Task: estimate the r²SCAN result for CaCu2As2 [P-3m1].
Answer: density of states within about 0.2 eV of the Fermi energy 0.592 states/eV per atom